DFT results

| Formula | Symmetry | Case | Method | Remark | Result |
|---|---|---|---|---|---|
| hydroxylated (0001) surface of hexagonal La<sub>2</sub>O<sub>3</sub> with 10.0 OH groups per nm² | - | N atom (in C4H12N2Zr; bonded to 2 C and Zr; one of 2 alike) of the adsorbed product of the step O-H* + O-Zr(NMe2)3* → (O)2Zr(NMe2)2* + HNMe2 (earlier: Zr(NMe2)4 binds at O-H and loses NMe2 as HNMe2), 0.83 nm⁻² coverage | r2SCAN ΔSCF on r2SCAN+rVV10 geometries | not checked against measurements; one of several forms of this termination; the surface is metastable, as it has a lower form; the product may have lower forms | N 1s initial-state CLS (vs. N bonded to 2 C and Zr in gas-phase TDMAZr) -1.27 eV |
| VN(001)/wz-Al<sub>0.67</sub>Sc<sub>0.33</sub>N(0001)/VN(001) stack in short circuit | - | 8 cation layers thick, ordered alloy with zigzag minority-cation chains, rock-salt VN strained to match the film, abrupt single-domain model, interface with the polarization pointing toward it | r2SCAN+rVV10 | not checked against measurements | number of contacts from film Al to electrode N, normalized by interface area 4.8 per nm²; length of the shortest contact between aluminum in the film and nitrogen in the electrode 1.94 angstrom; mean contact distance d(Al_film–N_electrode) 1.98 angstrom; number of contacts from film Sc to electrode N, normalized by interface area 4.8 per nm²; length of the shortest contact between scandium in the film and nitrogen in the electrode 2.12 angstrom; mean contact distance d(Sc_film–N_electrode) 2.35 angstrom |
| HfZrO<sub>4</sub> | Pc | C-La pair (C<sub>O</sub>–La<sub>Hf</sub>), polar orthorhombic phase, Hf and Zr in alternate (001) planes, charge 0, spin 1/2, on the O site with 2 Hf and 2 Zr at a mean 2.19 Å, about C1 symmetry, nucleus: La with 7 O at 2.29 to 2.79 Å and 1 C at 2.58 Å, part of the defect, 2.58 Å from the atom with the most spin | r2SCAN on HSE06 geometries | this charge is never the stable one | net spin within the atom's Voronoi cell 0.016 electrons |
| a-In–Ga–Zn–O with cation ratio In:Ga:Zn = 2:1:2 | - | O atom (bonded to 1 In, 1 Ga and 2 Zn at 1.86 to 2.43 Å), melt-quench model no. 7, without defects | HSE06 on r2SCAN geometries | such values missed their lab check; a learned potential made the glass; the sign means little, as η is near 1 | ¹⁷O NMR quadrupolar coupling parameter C_Q -3.30 MHz |
| heavily doped AlP (F-43m) with 1.56% substitution of Al by Zn ([Zn] = 3.8×10²⁰ cm⁻³) | - | neutral dopants in a periodic supercell, undoped r2SCAN lattice parameters, without SOC | LAK on r2SCAN geometries | the same calculation in HSE06 missed its lab check | computed hole-induced band gap change in the pristine host (jellium model, equal carrier density) 0.013 eV; hole optical effective mass (undoped host, same hole concentration, jellium background) 0.661 m_e; unscreened ħω_p (undoped host, same hole concentration in jellium) 0.890 eV |
| amorphous indium gallium oxide with an atomic In:Ga ratio of 1:1 | - | O atom (bonded to 1 In and 2 Ga; to 2 In and 2 Ga without the defect; 3.89 Å from the defect) at an O vacancy (charge +2; the missing O was bonded to 3 Ga; nearest metals Ga at 2.2 Å, Ga at 2.2 Å, Ga at 2.8 Å, Ga at 2.9 Å and Ga at 3.5 Å) | DFT (r2SCAN) | such values missed their lab check; a learned potential made the glass | ¹⁷O NMR quadrupolar coupling parameter C_Q 3.76 MHz; η (EFG) 0.55 |
| hydroxylated (0001) surface of α-quartz SiO<sub>2</sub> with 9.7 geminal Si-OH groups per nm² | - | etch step (*O)2SiCl2 + HCl(g) + H2O(g) → (*O)SiCl3 + *OH + H2O(g) (HCl breaking the Si-O back bond, with H2O as the proton's relay), periodic slab with a lateral area of 1.44 nm² | transition-state theory on HSE06-D3(BJ)//r2SCAN+rVV10 | r2SCAN+rVV10 missed its lab check on barriers; a lower path may exist; a proton is already shared or passed in the adsorbed state | decadic logarithm of the barrier-crossing rate constant in s⁻¹ from the adsorbed state at 25 °C -25.9; decadic logarithm of the barrier-crossing rate constant in s⁻¹ from the adsorbed state at 250 °C -10.0; decadic logarithm of the barrier-crossing rate constant in s⁻¹ from the adsorbed state at 600 °C -1.5 |
| Mo-site Co next to a S-site O in an unsupported 2H-MoS<sub>2</sub> monolayer | - | - | dielectric-dependent range-separated hybrid r2SCAN | a charge is only barely stable | charge state with the lowest formation energy at midgap E<sub>F</sub> 0.00 e; upper end of the range of stable charges 1 e; minimum stable charge state -2 e |
| heavily doped InSb (F-43m) with 3.12% substitution of Sb by Sn ([Sn] = 4.5×10²⁰ cm⁻³) | - | ordered array of charge-neutral dopants, undoped lattice constants from r2SCAN+rVV10 | DFT (r2SCAN) | not checked against measurements | average linear lattice expansion if the cell were free to relax -0.004 %; linear lattice dilation per unit dopant density -0.08 Å³; computed shift in band-gap energy when only the dopants' lattice strain is included 0.001 eV |
| TiSi2 | Cmcm | dissolved Pt, rich limits set by the pure elements or spontaneous vacancies, ignoring other compounds | DFT (r2SCAN) | this method missed its lab check | activation energy for Ti-vacancy-mediated diffusion at equilibrium under Ti-rich conditions, referenced to the most stable site 10.66 eV; equilibrium activation energy for diffusion by the Si vacancy mechanism, relative to its most stable site (Ti-rich limit) 1.59 eV; equilibrium activation energy for diffusion by the Ti vacancy mechanism, relative to its most stable site (Si-rich limit) 7.14 eV; activation energy for Si-vacancy-mediated diffusion at equilibrium under Si-rich conditions, referenced to the most stable site 2.30 eV |
| an N vacancy with added F near the interface of Al2O3 on GaN(0001) | - | 0.9 Å into the GaN from interface 2, the N face, (000-1), of GaN against Al2O3 | HISS | one site in one model; a lower state of another sort isn't counted; not checked against measurements | energy gain upon attaching an isolated fluorine atom with the electron chemical potential at the VBM of GaN 5.32 eV |
| O/W(110) (2×1), 0.5 ML in threefold hollow sites | - | band of the torsion of CH3 bonded to N (mixed with the W-N stretch of N bonded to two C and two W; one mode per cell) at the reacting site after the step SiMe3(NMe2) → SiMe3* + NMe2*, lateral cell size 1.1 nm² | DFT (PBEsol) | not checked against measurements; the product may have lower forms; less sure, as it couples to atoms that were held | I<sub>IR</sub> per cell (E ⊥ surface) 0.8 km/mol |